Simulation summary

formula, space group, system, method, remark, formation enthalpy [eV atom⁻¹]
In3Ga3Se4Te2, Cm, "sheet, 1 layer", DFT (LDA), doubtful: it includes the strain energy of another functional's geometry, -0.40